{"compound": "substitutional N on an O site near the amorphous SiO₂/amorphous InGaZnO₄ interface", "system": "6.5 Å into the amorphous InGaZnO4 from interface 1, at a site bonded to 1 Ga + 1 In + 1 Zn", "method": "DFT-HSE06", "remark": "one site in one model; one charge is only metastable; the glass itself may hold the carrier; includes a wider rearrangement of the stack; not converged with the cell's size; an unsure charge correction; this method missed its lab check", "(+4/+3) charge transition level above the a-InGaZnO₄ VBM [eV]": 2.88, "(+4/+3) charge transition level below the CBM of amorphous InGaZnO₄ [eV]": -0.26, "(+4/+3) charge transition level above the a-SiO₂ VBM [eV]": 3.23, "(+4/+3) charge transition level below the CBM of amorphous SiO₂ [eV]": 4.24}
{"compound": "substitutional N on an O site near the amorphous Al₂O₃/amorphous InGaZnO₄ interface", "system": "0.6 Å into the amorphous InGaZnO4 from interface 2", "method": "DFT-HSE06", "remark": "one site in one model; the glass itself may hold the carrier; this method missed its lab check", "(+1/0) charge transition level above the a-InGaZnO₄ VBM [eV]": 2.15, "(0/-1) charge transition level above the a-InGaZnO₄ VBM [eV]": 2.26}